Simulation summary

| Crystal | System | Method | Longest C-O bond length within the adsorbate [Å] | Mo-H bond length within the adsorbate [Å] |
|---|---|---|---|---|
| MoHCp(CO)3 adsorbed on Mo(110) precovered with 9.1 CO per nm² | 1.75 nm² cell | rev-vdW-DF2 | 1.34 | 1.89 |